Computed values

## beta-Ga2O3 in C2/m, Li on Ga's site next to Zn on Ga's site, in its lowest form at each charge
HSE06 results
remark: not checked against measurements
acceptor ionization energy (-/0): 1.63 eV
∂(ε(0/-1) − E_VBM)/∂P: -5 meV/GPa
pressure coefficient of the (0/-1) transition level relative to the conduction band, as depth below the CBM: 51 meV/GPa

## cubic Y2O3 in Ia-3, Fe on Y's site, on the Y site with 6 O neighbours at a mean 2.28 Å, net spin 5 μB at charge 0 and 4 μB at charge -1
HSE06 results
acceptor ionization energy (-/0): 3.29 eV
charge-state transition level (-/0) under the CBM: 2.37 eV

## w-AlN, Zr_Al-Y_Al complex, minimum-energy configuration at every charge state
r²SCAN results
remark: not checked against measurements
charge-state transition level (0/+) referenced to the VBM: 3.79 eV
∂(ε(+1/0) − E_VBM)/∂P: 6 meV/GPa
pressure coefficient of the (+1/0) transition level relative to the conduction band, as depth below the CBM: 37 meV/GPa

## rutile GeO2 in P42/mnm, Rh on Ge's site, in its lowest form at each charge
DD-r2SCAN results
remark: not checked against measurements
charge-state transition level (0/+) referenced to the VBM: 1.14 eV
∂(ε(+1/0) − E_VBM)/∂P: 0 meV/GPa
pressure coefficient of the (+1/0) transition level relative to the conduction band, as depth below the CBM: 52 meV/GPa

## alpha-quartz SiO₂ in P3₂21, Zr_Si-Al_Si complex, total magnetization (μB): 2 for q = +1, 1 for q = 0, metastable minimum for q = +1
HSE06 results
remark: the same atoms are lower as another defect
charge-state transition level (0/+) referenced to the VBM: 0.11 eV
donor ionization energy (0/+): 7.71 eV

## MgZnSe2 in P-4m2, interstitial Ar, an ordered alloy
HSE06 results
remark: the carriers may be the host's own; a lower state may be missing; the host's gap may be too narrow; this method missed its lab check
charge-state transition level (0/2+) referenced to the VBM: 0.75 eV
charge-state transition level (0/2+) under the CBM: 2.19 eV

## α-Al₂O₃, Cl_O-C_O complex, minimum-energy configuration at every charge state
r²SCAN results
remark: not checked against measurements
charge-state transition level (0/+) referenced to the VBM: 2.64 eV
∂(ε(+1/0) − E_VBM)/∂P: 7 meV/GPa
pressure coefficient of the (+1/0) transition level relative to the conduction band, as depth below the CBM: 42 meV/GPa

## monoclinic ZrO₂, Fe_Zr, net spin moment: 5 μB for charge +1, 4 μB for charge 0
r²SCAN results
remark: the spin is unsure; this method missed its lab check
charge-state transition level (0/+) referenced to the VBM: 0.06 eV
donor ionization energy (0/+): 4.09 eV

## zinc-blende BN, Pdᵢ
HSE06 results
remark: a lower state may be missing; less sure for a partly filled d or f shell; the host's gap may be too narrow; this method missed its lab check
charge-state transition level (2+/3+) referenced to the VBM: 0.50 eV
charge-state transition level (2+/3+) under the CBM: 5.29 eV